Calculated properties

| formula | space group | functional | phonon frequency ω of the mode with the highest Raman intensity [cm^-1] | percent of the area under the Raman spectrum due to the strongest band | scattering efficiency per unit path length and solid angle of the strongest Raman peak [×10⁻⁹ per cm per sr] | sum of the scattering efficiencies of all Raman lines [×10⁻⁹ per cm per sr] | mean ε∞ |
|---|---|---|---|---|---|---|---|
| CsSiB3O7 | Pna2_1 | DFT-r2SCAN | 246 | 11 | 8.8 | 80 | 2.41 |
| O3-NiO2 | - | r2SCAN+U+rVV10 and r2SCAN+U and r2SCAN | 605 | 54 | 2700 | 5000 | 9.44 |
| Mg6NiO8 (magnesium nickel oxide) | Fm-3m | r2SCAN+U and r2SCAN | 580 | 50 | 460 | 910 | 3.66 |
| AsP2O7 | P1 | DFT-r2SCAN | 1305 | 11 | 120 | 1100 | 2.99 |
| Li8SiO6 | P6_3cm | DFT-r2SCAN | 809 | 36 | 23 | 64 | 2.62 |
| Na2SiO3 | Cmc21 | DFT-r2SCAN | 970 | 39 | 19 | 48 | 2.33 |
| SrGeTeO6 | P312 | DFT-r2SCAN | 715 | 84 | 280 | 330 | 3.22 |
| Ag2In2SiS6 | Cc | DFT-r2SCAN | 301 | 13 | 730 | 5600 | 5.85 |
| ordered AgAlSe1.5S0.5 | C2 | DFT-r2SCAN | 236 | 28 | 480 | 1700 | 5.89 |
| Zn3MoN4 (zinc molybdenum nitride) | Pmn2_1 | DFT-r2SCAN | 848 | 73 | 2700 | 3600 | 7.04 |
| anti-K2NiF4-type Ca4Bi2O | - | r2SCAN+rVV10 and r2SCAN | 163 | 49 | 1200 | 2500 | 8.69 |
| ScNbO4 (scandium niobium oxide) | C2/m | DFT-r2SCAN | 83 | 21 | 430 | 2100 | 4.29 |
| Sr2SnSeS3 | Ama2 | r2SCAN+rVV10 and r2SCAN | 333 | 36 | 1500 | 4400 | 5.00 |
| C24H20BCs | I-42m | r2SCAN+rVV10 and r2SCAN | 113 | 12 | 120 | 1000 | 2.69 |
| SrPbGeO4 | P2_12_12_1 | DFT-r2SCAN | 239 | 13 | 99 | 780 | 3.97 |
| KBePO4 | Pna2_1 | DFT-r2SCAN | 1013 | 23 | 17 | 74 | 2.40 |